Calculations on the Sn_Ga–V_O pair in β-Ga2O3 (#12) (charge +1, on the O site with 3 Ga at 1.84 to 1.94 Å and the Ga site with 4 O at 1.84 to 1.87 Å, atom: Ga with 5 O at 1.91 to 2.03 Å, 2.1 Å from the defect) with r²SCAN yield a net Bader charge on Ga in the ground state of 1.90 e and a defect-induced change in the Bader charge on gallium of -0.10 e.
With r²SCAN, we obtain for S on N's site next to interstitial N in wurtzite GaN (P63mc) (charge 0) a ⟨q_Bader⟩ over 2 Ga atoms at 3.2 Å from the defect centre of 1.62 e, a ⟨q_Bader⟩ over 4 N atoms at 3.2 Å from the defect centre of -1.60 e, a Bader charge on a single N atom at 3.3 Å from the defect centre of -1.59 e, a ⟨q_Bader⟩ over 2 N atoms at 3.9 Å from the defect centre of -1.61 e and a Bader charge on a single N atom at 4.8 Å from the defect centre of -1.64 e.
With r²SCAN, we obtain for the Mg_Zn–W_In pair in InGaZnO4 (#10) (row-ordered Ga/Zn, charge state +3, at the In site coordinated by 6 O (2.15–2.21 Å)) a Bader charge on a single Ga atom at 4.7 Å from the defect centre of 1.93 e and a Bader charge on a single Ga atom at 4.9 Å from the defect centre of 1.89 e.
Calculations on the V_Ga–H_i pair in GaAs (charge -2, atom: Ga with 4 As at 2.41 to 2.49 Å, 3.9 Å from the defect) with r²SCAN yield a net Bader charge on Ga in the ground state of 0.63 e and a defect-induced change in the Bader charge on gallium of -0.04 e.